1. Ca2LaFeO6 (space group R-3), neutral Ca-on-La antisite, 40-atom cell, from the pure elements: HSE06 (remark: not the ground state; doubtful: it includes the strain energy of another functional's geometry) formation energy 3.85 eV
2. Sr2IrAuIn4 (space group Amm2), neutral Ir vacancy, 32-atom cell, from the pure elements: vdW-DF3-opt2 (remark: doubtful: it includes the strain energy of another functional's geometry) formation energy 0.79 eV
3. Ga3PSb2 (space group P3m1, trigonal), neutral Sb-site vacancy (V_Sb) (site 2 of 2), 24-atom supercell, referenced to the pure elements: LDA (remark: doubtful: it includes the strain energy of another functional's geometry) formation energy 2.54 eV
4. TiAg2Al9 (space group P4/mmm, tetragonal), neutral Ag-site vacancy (V_Ag), 48-atom supercell, referenced to the pure elements: AM05 (remark: doubtful: it includes the strain energy of another functional's geometry) formation energy 0.50 eV
5. Hf8Ga2C3N3 (space group P-3m1, trigonal), neutral H interstitial (H_i), 48-atom supercell, referenced to the pure elements: r2SCAN formation energy -0.06 eV
6. ZrRh5P (space group P4/mmm, tetragonal), neutral Rh-site vacancy (V_Rh) (12-fold site), 28-atom supercell, referenced to the pure elements: HSE06 (remark: doubtful: it includes the strain energy of another functional's geometry) formation energy 2.45 eV
7. CaIrGa3 (space group I4mm, tetragonal), neutral Ca-on-Ga antisite (Ca_Ga) (8-fold site), 25-atom supercell, referenced to the pure elements: PET-OMAD-S (machine-learned potential) formation energy 0.73 eV
8. TiAl6 (space group C2/m), neutral Al vacancy (next to 10 Al and 2 Ti), 56-atom cell, Ti-rich: PBEsol formation energy 1.32 eV
9. ZrTiSi (space group P31m, trigonal), neutral Si-on-Ti antisite (Si_Ti), 27-atom supercell, referenced to the pure elements: PBEsol formation energy 0.50 eV
10. Ba2MgPd4Sb3 (space group P-4m2, tetragonal), neutral Pd-on-Sb antisite (Pd_Sb) (4-fold site), 30-atom supercell, referenced to the pure elements: HSE06 (remark: doubtful: it includes the strain energy of another functional's geometry) formation energy 2.06 eV
11. AlSCl, neutral S-site vacancy (V_S) in a sheet, 36-atom supercell, referenced to the pure elements: SevenNet-0 (machine-learned potential) formation energy 3.89 eV
12. Y2Sc3In3N8 (space group P-4m2), neutral Y-on-In antisite (site 3 of 3), 32-atom cell, from the pure elements: r2SCAN formation energy -4.19 eV